Computed values

Ti3Ni2Si4 (C2/m), (001) surface, 13.6 Å film by DFT (r2SCAN) → work function Φ 3.8 eV
V4Pd5, (001) thin film, about 7 Å thick, with Ag for the outermost Pd by DFT (r2SCAN) (remark: doubtful: this method may have relaxed the cell to another structure than the given one) → work function Φ 4.0 eV
ScPtNiSn (F-43m), V_Sn×, 32-atom cell by DFT (r2SCAN) → near-Fermi-level density of states (DOS, window half-width ≈ 0.4 eV) 0.558 states/eV per atom
InGaNAs (Pmc21), (110) slab, 6.6 Å film by HISS+SOC → EA 4.0 eV
Hf2TaSe6, neutral Ta-on-Hf antisite in a sheet, 36-atom cell, from the pure elements by DFT-PBEsol → defect formation enthalpy ΔH_f 1.5 eV
Y2ScGe2 (P4/mbm) by r²SCAN+D3(BJ) → near-Fermi-level density of states (DOS, window half-width ≈ 0.2 eV) 0.741 states/eV per atom
MnRh3Pt (P21/m), (010) surface, 7.6 Å film by DFT (r2SCAN) (remark: not the ground state; doubtful) → magnetic moment 0.6 μB per atom
SrMg5In2 (Immm), (010) slab, 8.7 Å film by TM (remark: doubtful) → near-Fermi-level density of states (DOS, window half-width ≈ 0.2 eV) 0.523 states/eV per atom
Cu2InGaO4 (Imm2), Ge_In, 1 in 4 by DFT (r2SCAN) → calculated maximum gap around the Fermi energy 0.499 eV, calculated ε(lowest unoccupied) − ε(highest occupied) 0.000 eV
ScHfZrZn3 (I4/mmm) by PET-MAD-S 1.6 (machine-learned potential) → compression modulus 95 GPa
La3N2S (P-3m1) by DFT-PBEsol → formation energy per atom -1.7 eV/atom
Ga2TeSe (C2/m), 2D form, 3 layers by PET-OMAD-S+D3(BJ) (machine-learned potential) → cleavage energy 0.5 J/m²